First-principles data

r2SCAN+rVV10 predicts that Bi2InS4Cl (C2/m) has an electron effective mass along the b axis of 0.21 m₀, an electron m* at 6° relative to the c axis of 0.28 m₀ and an electron mass in a direction 6° away from the perpendicular to the b–c plane of 0.47 m₀.
r2SCAN+rVV10 gives K2TiBr2Cl4 (I4/mmm) an in-plane electron effective mass m*ab of 3.9 m₀ and an electron effective mass along the c axis of 1.7 m₀.
r2SCAN predicts that Ga2CrNpO8 (Cmmm) has an electron effective mass along the c axis of 12 m₀, an electron effective mass along the b axis of 27 m₀ and an electron effective mass me* along the a direction of 27 m₀.
r2SCAN+rVV10 predicts that Rb2Pu2ZrS6 (C2/m) has an electron effective mass along the b axis of 17 m₀ and an electron effective mass me* along the a direction of 35 m₀.